Computed values

r2SCAN gives Zn2SnSiO6 in R3 (+2.4% biaxial strain in the (0001) plane) an a-axis lattice constant of 5.183 angstrom, a c lattice constant of 13.50 angstrom, a ρ of 5.925 g cm⁻³, a mean distance to the closest neighbouring atom of 1.889 angstrom, a shortest Sn–neighbor distance in the first coordination shell of 2.059 angstrom and a maximum distance from Sn to its first-shell neighbors of 2.106 angstrom.